DFT results

| formula | symmetry | theory | result | experiment |
|---|---|---|---|---|
| Na<sub>2</sub>P<sub>3</sub>H | No. 2 | r²SCAN | crystallographic density D<sub>x</sub> 1.91 g cm⁻³; energy relative to the most stable decomposition products 73 meV atom⁻¹; cohesive energy of the solid 2.77 eV/atom | - |
| barium cyanate | No. 167 | r²SCAN | crystallographic density D<sub>x</sub> 3.73 g cm⁻³; energy relative to the most stable decomposition products -17 meV atom⁻¹; cohesive energy of the solid 6.01 eV/atom | - |
| NaCu2GeSe4 | I-42m | r2SCAN+rVV10 | crystallographic density D<sub>x</sub> 4.92 g cm⁻³; energy relative to the most stable decomposition products 61 meV atom⁻¹; cohesive energy of the solid 3.48 eV/atom; density of states at the Fermi level 0.49 per eV per atom | - |
| α-terbium(III) sulfide | - | HSE06 | crystallographic density D<sub>x</sub> 6.35 g cm⁻³; energy relative to the most stable decomposition products 16 meV atom⁻¹ | density = 6.35 g/cm³ (type A, calculated (X-ray) density) |
| Co<sub>13</sub>Zn<sub>2</sub>GeN<sub>3</sub> | No. 12 | r²SCAN | crystallographic density D<sub>x</sub> 8.53 g cm⁻³; energy relative to the most stable decomposition products 123 meV atom⁻¹; cohesive energy of the solid 4.31 eV/atom; density of states at the Fermi level 0.40 per eV per atom | - |
| Ba<sub>2</sub>Pb<sub>2</sub>ZnO<sub>7</sub> | No. 113 | r²SCAN | crystallographic density D<sub>x</sub> 6.38 g cm⁻³; energy relative to the most stable decomposition products 126 meV atom⁻¹; cohesive energy of the solid 4.33 eV/atom | - |
| BaCu7HgIn7O16 | C2/m | HSE06 | crystallographic density D<sub>x</sub> 6.57 g cm⁻³ | - |
| Mo<sub>3</sub>SClF<sub>23</sub> | No. 1 | optB86b-vdW | crystallographic density D<sub>x</sub> 3.12 g cm⁻³; energy relative to the most stable decomposition products 14 meV atom⁻¹ | - |
| cubic perovskite potassium tantalate | - | r²SCAN | crystallographic density D<sub>x</sub> 7.01 g cm⁻³; energy relative to the most stable decomposition products -86 meV atom⁻¹; cohesive energy of the solid 6.39 eV/atom | density = 7.013 g/cm³ (perovskite type, X-ray cell volume) |
| ScHf2NbC3N | Pmma | r²SCAN | crystallographic density D<sub>x</sub> 9.52 g cm⁻³; energy relative to the most stable decomposition products 27 meV atom⁻¹; cohesive energy of the solid 7.60 eV/atom; density of states at the Fermi level 0.19 per eV per atom | - |
| Ti<sub>7</sub>Pt<sub>8</sub>AlSi<sub>8</sub> | No. 216 | r²SCAN | crystallographic density D<sub>x</sub> 8.84 g cm⁻³; energy relative to the most stable decomposition products 36 meV atom⁻¹; cohesive energy of the solid 5.96 eV/atom; density of states at the Fermi level 0.44 per eV per atom | - |
| EuCu11SiO4(PO4)3 | Cm | r2SCANh | crystallographic density D<sub>x</sub> 5.14 g cm⁻³; energy relative to the most stable decomposition products 159 meV atom⁻¹ | - |
| FeB2 | P63/mmc | r²SCAN | crystallographic density D<sub>x</sub> 5.65 g cm⁻³; energy relative to the most stable decomposition products 68 meV atom⁻¹; cohesive energy of the solid 5.79 eV/atom; density of states at the Fermi level 0.28 per eV per atom | - |
| Sn(SO4)F2 | P21/c | r2SCAN+rVV10 | crystallographic density D<sub>x</sub> 4.43 g cm⁻³; energy relative to the most stable decomposition products 23 meV atom⁻¹; cohesive energy of the solid 4.31 eV/atom | - |
| PbMgCl<sub>6</sub> | No. 163 | r²SCAN | crystallographic density D<sub>x</sub> 3.33 g cm⁻³; energy relative to the most stable decomposition products 31 meV atom⁻¹; cohesive energy of the solid 2.87 eV/atom | - |
| germanium monosulfide | No. 198 | r2SCAN+rVV10 | crystallographic density D<sub>x</sub> 3.88 g cm⁻³; energy relative to the most stable decomposition products 66 meV atom⁻¹; cohesive energy of the solid 3.80 eV/atom | GeS (Pnma): cohesive energy = 715 kJ/mol, or 3.71 eV per atom (heats of formation); GeS (amorphous): density = 3.31 g/cm³ (freshly precipitated powder) |
| ThPt63 | Fm-3m | r²SCAN | crystallographic density D<sub>x</sub> 20.95 g cm⁻³; energy relative to the most stable decomposition products 30 meV atom⁻¹; cohesive energy of the solid 5.74 eV/atom; density of states at the Fermi level 1.61 per eV per atom | - |
| LaPd<sub>6</sub>ThS<sub>8</sub> | No. 200 | GGA-PBEsol | crystallographic density D<sub>x</sub> 7.08 g cm⁻³; density of states at the Fermi level 0.29 per eV per atom | - |
| TcPt<sub>4</sub> | No. 87 | r²SCAN | crystallographic density D<sub>x</sub> 19.35 g cm⁻³; energy relative to the most stable decomposition products 26 meV atom⁻¹; cohesive energy of the solid 5.92 eV/atom; density of states at the Fermi level 0.92 per eV per atom | - |
| bismuth oxyfluoride | No. 62 | r2SCAN+D4 | crystallographic density D<sub>x</sub> 8.48 g cm⁻³; energy relative to the most stable decomposition products 55 meV atom⁻¹ | BiOF (E0_1 type, P4/nmm): density = 9.1 g/cm³ |
| Cu3Hg3Be3Al2BTe12 | I-4 | r²SCAN | crystallographic density D<sub>x</sub> 6.20 g cm⁻³; energy relative to the most stable decomposition products 84 meV atom⁻¹; cohesive energy of the solid 2.94 eV/atom | - |
| Cu(HSO4)2 | P-1 | r2SCAN+U+rVV10 | crystallographic density D<sub>x</sub> 3.10 g cm⁻³; energy relative to the most stable decomposition products 13 meV atom⁻¹ | - |
| Ni<sub>3</sub>Ge<sub>2</sub> | No. 176 | r²SCAN | crystallographic density D<sub>x</sub> 8.49 g cm⁻³; energy relative to the most stable decomposition products 29 meV atom⁻¹; cohesive energy of the solid 4.58 eV/atom; density of states at the Fermi level 0.61 per eV per atom | - |
| Ba<sub>2</sub>ZnGe<sub>2</sub>OS<sub>6</sub> | No. 113 | r²SCAN | crystallographic density D<sub>x</sub> 3.82 g cm⁻³; energy relative to the most stable decomposition products -19 meV atom⁻¹; cohesive energy of the solid 4.29 eV/atom | density = 3.74 g/cm³ (tetragonal, experimental, direct measurement) |